Task: estimate the optB88-vdW result for a thin film exposing the (001) face of Cr<sub>2</sub>Rh<sub>5</sub> (~10 Å thick ({11-23} of the parent hexagonal lattice)).
Answer: density of states within about 0.2 eV of the Fermi level 1.250 states/eV per atom, spin polarisation near the Fermi level 9.23 % and largest spin moment on one atom 2.630 μB